Task: estimate the LDA (VWN) result for cubic NiCl2 in Fm-3m, no. 225 (remark: doubtful: it includes the strain energy of another functional's geometry).
Answer: energy relative to the R-3m structure 538.0 meV/atom

Task: estimate the LDA result for rhombohedral MgBaC2O6 in R-3m, no. 166 (started as R32).
Answer: energy relative to the R-3m structure 0.00 meV/atom

Task: estimate the LDA result for tolbachite (CuCl2) in C2/m, no. 12 (remark: doubtful: it includes the strain energy of another functional's geometry).
Answer: energy relative to the R-3m structure -38.11 meV/atom

Task: estimate the BLYP result for TiS in P-6m2 (remark: doubtful: it includes the strain energy of another functional's geometry).
Answer: energy relative to the R-3m structure -89.70 meV/atom

Task: estimate the GGA-PBEsol result for O2-LiCoO2 in P63mc.
Answer: energy relative to the R-3m structure 18.13 meV/atom

Q: What does revPBE give for orthorhombic ordered Mg0.75Zn0.25O in Cmmm, no. 65 (remark: doubtful: it includes the strain energy of another functional's geometry)?
A: The energy relative to the R-3m structure is -2.09 meV/atom.

Q: What does LDA give for hexagonal ordered Si0.5Sn0.5 in P63mc, no. 186 (remark: doubtful: it includes the strain energy of another functional's geometry)?
A: The energy relative to the R-3m structure is -66.43 meV/atom.

Q: What does SevenNet-0 (machine-learned potential) give for 2H-Si0.5Ge0.5?
A: The energy relative to the R-3m structure is 7.18 meV/atom.